Simulation summary

Electrons as charge carriers in elpasolite-type Rb2NaAlF6 was studied in HSE06 + spin-orbit coupling, where its Seebeck coefficient at 900 K (doping 1e+18 per cm³) equals -544 μV/K, its Seebeck coefficient at 900 K (doping 1e+19 per cm³) equals -348 μV/K and its Seebeck coefficient at 900 K (doping 1e+20 per cm³) equals -164 μV/K. Electrons in TiGeO4 (space group Cmmm) was studied in r2SCAN + spin-orbit coupling, where its highest power factor over relaxation time (with a coefficient of at least 100 microvolt per K, 600 K) equals 10 ×10¹⁰ W/(m K² s). tribarium diantimonide (space group P-3m1) (calculated at 300 K) was studied in r2SCAN+rVV10, where its median free path (heat carriers) equals 19 nm, its median speed (heat carriers) equals 1.6 km/s and its median lifetime (heat carriers) equals 11 ps. Holes in MgSiP2 (space group Pna21) was studied in r2SCAN + spin-orbit coupling, where its Seebeck coefficient at 300 K (doping 1e+18 per cm³) equals 462 μV/K, its Seebeck coefficient at 300 K (doping 1e+19 per cm³) equals 269 μV/K, its Seebeck coefficient at 300 K (doping 1e+20 per cm³) equals 111 μV/K and its Seebeck coefficient at 300 K (doping 1e+21 per cm³) equals 79 μV/K.